At the DFT-HSE06 level, a Sb-on-Ca antisite (SbCa) in Ca₂Sb₂S₅ [No. 14] (4e (0.11, 0.22, 0.31)) shows a transition level above valence band (+1/0) of 1.69 eV, a transition level below conduction band (+1/0) of 0.45 eV, a transition level above valence band (0/-1) of 1.69 eV, a transition level below conduction band (0/-1) of 0.45 eV, a transition level above valence band (-1/-3) of 2.10 eV and a transition level below conduction band (-1/-3) of 0.04 eV.
According to DFT-HSE06, a native Mg interstitial (Mgᵢ) in CaMg₂N₂ [No. 164] (remark: further charges may be stable) has a transition level above valence band (+2/+1) of 3.19 eV, a transition level below conduction band (+2/+1) of 0.06 eV, a transition level above valence band (+1/0) of 3.24 eV and a transition level below conduction band (+1/0) of 0.01 eV.
At the DD-RSH-CAM level, F replacing Se (FSe) in Mg₂SeS [No. 166] (remark: further charges may be stable) shows a transition level above valence band (+1/-1) of 3.20 eV and a transition level below conduction band (+1/-1) of 0.21 eV.
At the r2SCAN with HSE06 band edges level, a H interstitial defect (Hᵢ) in CaBi₂HfO₆ [No. 146] shows a transition level above valence band (+1/-1) of 2.78 eV and a transition level below conduction band (+1/-1) of 1.51 eV.
At the DFT-HSE06 level, an Ag monovacancy (VAg) in LaAgOTe [No. 129] shows a transition level above valence band (0/-1) of 0.03 eV and a transition level below conduction band (0/-1) of 2.37 eV.
According to r2SCAN with HSE06 band edges, a C monovacancy (VC) in Y₄C₇ [No. 14] (4e (0.21, 0.12, 0.95)) (remark: further charges may be stable) has a transition level above valence band (+3/+2) of 0.31 eV and a transition level below conduction band (+3/+2) of 0.87 eV.
According to DD-RSH-CAM, interstitial O in SrSiO3 [Pm-3m] has a transition level above valence band (0/-2) of 5.34 eV and a transition level below conduction band (0/-2) of 0.80 eV.
According to r2SCAN+rVV10 with HSE06 band edges, I replacing Te (ITe) in antifluorite K₂Te has a transition level above valence band (+1/0) of 2.85 eV and a transition level below conduction band (+1/0) of 0.14 eV.
At the r2SCAN with HSE06 band edges level, Ti vacancy in Ba2TiSnO6 [Fm-3m] shows a transition level above valence band (+1/0) of 1.23 eV, a transition level below conduction band (+1/0) of 3.26 eV, a transition level above valence band (0/-4) of 1.43 eV and a transition level below conduction band (0/-4) of 3.06 eV.
According to DFT-HSE06, a Ba-on-Cu antisite (BaCu) in BaCu₂GeS₄ [No. 152] has a transition level above valence band (+1/-1) of 1.90 eV and a transition level below conduction band (+1/-1) of 0.48 eV.
At the DFT-HSE06 level, Ti replacing vanadium (Ti_V) in V₂O₅ [No. 63] shows a transition level above valence band (+3/+2) of 0.59 eV, a transition level below conduction band (+3/+2) of 3.11 eV, a transition level above valence band (+2/+1) of 1.80 eV, a transition level below conduction band (+2/+1) of 1.90 eV, a transition level above valence band (+1/-1) of 2.10 eV and a transition level below conduction band (+1/-1) of 1.60 eV.
According to DD-RSH-CAM, a native O interstitial (Oᵢ) in TiO₂-II [No. 60] has a transition level above valence band (+2/0) of 1.72 eV, a transition level below conduction band (+2/0) of 3.16 eV, a transition level above valence band (0/-2) of 3.22 eV and a transition level below conduction band (0/-2) of 1.66 eV.
At the r2SCAN with HSE06 band edges level, interstitial H in In3GaP4 [P-43m] shows a transition level above valence band (+1/-1) of 1.26 eV and a transition level below conduction band (+1/-1) of 0.31 eV.
At the r2SCAN with HSE06 band edges level, Si replacing P (SiP) in LiBeP [No. 129] shows a transition level above valence band (+1/0) of 0.14 eV, a transition level below conduction band (+1/0) of 1.63 eV, a transition level above valence band (0/-1) of 0.35 eV and a transition level below conduction band (0/-1) of 1.42 eV.
According to r2SCAN with HSE06 band edges, a native Al interstitial (Alᵢ) in defect-spinel Al₂S₃ (remark: further charges may be stable) has a transition level above valence band (+3/+1) of 2.04 eV and a transition level below conduction band (+3/+1) of 0.54 eV.
According to DFT-HSE06, a Si monovacancy (VSi) in BaSiO₃ [No. 19] has a transition level above valence band (-1/-2) of 3.40 eV, a transition level below conduction band (-1/-2) of 2.99 eV, a transition level above valence band (-2/-4) of 4.26 eV and a transition level below conduction band (-2/-4) of 2.13 eV.
According to DFT-HSE06, O replacing Bi (OBi) in Ba₂CaBi₂ [No. 36] (4a (0, 0.18, 0.74)) has a transition level above valence band (+1/0) of 1.09 eV and a transition level below conduction band (+1/0) of 0.27 eV.
At the DFT-HSE06 level, a native O interstitial (Oᵢ) in Mg₃Nb₂O₈ [No. 64] (remark: further charges may be stable) shows a transition level above valence band (+2/+1) of 0.76 eV, a transition level below conduction band (+2/+1) of 5.35 eV, a transition level above valence band (+1/0) of 2.29 eV, a transition level below conduction band (+1/0) of 3.82 eV, a transition level above valence band (0/-2) of 3.14 eV and a transition level below conduction band (0/-2) of 2.97 eV.
At the DFT-HSE06 level, Mg replacing Y (MgY) in YInO₃ [No. 185] (2a (0, 0, 0)) (remark: further charges may be stable) shows a transition level above valence band (+2/+1) of 0.73 eV, a transition level below conduction band (+2/+1) of 2.86 eV, a transition level above valence band (+1/-1) of 1.08 eV and a transition level below conduction band (+1/-1) of 2.51 eV.
According to DFT-HSE06, P on Si's site in GeSiO4 [P3121] has a transition level above valence band (+1/-1) of 5.51 eV and a transition level below conduction band (+1/-1) of 1.00 eV.
According to r2SCAN+rVV10 with HSE06 band edges, a Sr-on-In antisite (SrIn) in SrIn₂Se₄ [No. 70] (32h site at (0.09, 0.0, 0.95)) (remark: further charges may be stable) has a transition level above valence band (0/-1) of 0.82 eV and a transition level below conduction band (0/-1) of 1.73 eV.
According to r2SCAN with HSE06 band edges, Sm replacing Ca (SmCa) in CaGe₂O₅ [No. 55] (remark: 4f levels left out) has a transition level above valence band (+1/0) of 4.83 eV and a transition level below conduction band (+1/0) of 0.04 eV.
At the r2SCAN+rVV10 with HSE06 band edges level, Co replacing Sr (CoSr) in Sr₄SeS₃ [No. 12] (4i site at (0.37, 0, 0.13)) (remark: further charges may be stable) shows a transition level above valence band (+3/+1) of 0.08 eV, a transition level below conduction band (+3/+1) of 3.19 eV, a transition level above valence band (+1/0) of 0.31 eV, a transition level below conduction band (+1/0) of 2.97 eV, a transition level above valence band (0/-1) of 2.00 eV and a transition level below conduction band (0/-1) of 1.28 eV.
According to DFT-HSE06, the Si–Ge complex (SiAl–GeAl) in AlN has a transition level above valence band (+2/0) of 4.08 eV, a transition level below conduction band (+2/0) of 1.52 eV, a transition level above valence band (0/-2) of 5.37 eV and a transition level below conduction band (0/-2) of 0.23 eV.
At the DFT-HSE06 level, a native Nb interstitial (Nbᵢ) in ScNbO₄ [No. 30] (remark: further charges may be stable) shows a transition level above valence band (+1/0) of 4.00 eV, a transition level below conduction band (+1/0) of 0.92 eV, a transition level above valence band (0/-1) of 4.46 eV and a transition level below conduction band (0/-1) of 0.46 eV.
At the DFT-HSE06 level, In on Zn's site in spinel ZnIn2O4 [Fd-3m] shows a transition level above valence band (+1/0) of 2.92 eV and a transition level below conduction band (+1/0) of 0.03 eV.
At the r2SCAN with HSE06 band edges level, Mg vacancy in antifluorite Mg2Ge [Fm-3m] shows a transition level above valence band (0/-1) of 0.02 eV, a transition level below conduction band (0/-1) of 0.49 eV, a transition level above valence band (-1/-2) of 0.09 eV and a transition level below conduction band (-1/-2) of 0.43 eV.
According to r2SCAN with HSE06 band edges, a Te-on-Na antisite (TeNa) in Na₂Te₂O₅ [No. 15] (8f site at (0.17, 0.01, 0.71)) (remark: further charges may be stable) has a transition level above valence band (+3/+1) of 1.48 eV, a transition level below conduction band (+3/+1) of 2.61 eV, a transition level above valence band (+1/-1) of 2.29 eV and a transition level below conduction band (+1/-1) of 1.80 eV.
At the DFT-HSE06 level, Li on Mg's site in K2MgH4 [I4/mmm] shows a transition level above valence band (+1/-1) of 1.98 eV and a transition level below conduction band (+1/-1) of 2.53 eV.
At the DFT-HSE06 level, N replacing O (NO) in Mg₂TiO₄ [No. 91] (8d site (0.26, 0.48, 0.98)) (remark: further charges may be stable) shows a transition level above valence band (+3/+2) of 1.31 eV, a transition level below conduction band (+3/+2) of 3.92 eV, a transition level above valence band (+2/+1) of 1.83 eV, a transition level below conduction band (+2/+1) of 3.40 eV, a transition level above valence band (+1/0) of 1.90 eV and a transition level below conduction band (+1/0) of 3.33 eV.
At the r2SCAN with HSE06 band edges level, F replacing O (FO) in mullite-type Bi₂Al₄O₉ (on the 4g position, fractional coordinates 0.14, 0.07, 0) (remark: further charges may be stable) shows a transition level above valence band (+1/0) of 3.54 eV and a transition level below conduction band (+1/0) of 0.56 eV.
According to r2SCAN+rVV10 with HSE06 band edges, Sn replacing Bi (SnBi) in Sm₃Au₃Bi₄ [No. 220] (remark: 4f levels left out) has a transition level above valence band (0/-1) of 0.08 eV and a transition level below conduction band (0/-1) of 0.69 eV.